{"formula": "Li₄HCl₂Br", "sg": "P2/m, #10", "xc": "r2SCAN", "average volume per atom [Å³/atom]": 16.5}
{"formula": "Be₂FrBO₃F₂", "sg": "R32, #155", "case": "+2% biaxial strain in the (0001) plane", "xc": "r2SCAN", "average volume per atom [Å³/atom]": 14.3}